Ga5AlN6 (Cm), ε_biax = -3.6% in the (001) plane by GGA-PBEsol -> lattice constant a 11.26 Å, lattice constant b 3.056 Å, lattice constant c 7.713 Å, density 5.945 g/cm³, mean distance to the nearest neighbour 1.898 Å, shortest distance from Al to its first shell of neighbours 1.871 Å
titanium dioxide (P4_2/mnm), using the SnO2 cell parameters by PET-MAD-S 1.6 (machine-learned potential) -> shear modulus (Hill average) 87.52 GPa, Young's modulus (Hill average) 209.2 GPa, elastic constant C11 170.4 GPa, elastic constant C12 41.78 GPa, elastic constant C13 100.4 GPa, elastic constant C33 282.7 GPa; vs lab value: unstrained TiO2 (rutile, P42/mnm): shear modulus 112.04 GPa (single crystal, 298 K, Hill average from single-crystal constants, ultrasonic pulse), Young's modulus 283 GPa (ceramic), C11 270.1 GPa, C12 176 GPa (single crystal, 293 K), C13 149 GPa (single crystal, 293 K), C33 484 GPa (single crystal, 298 K, adiabatic)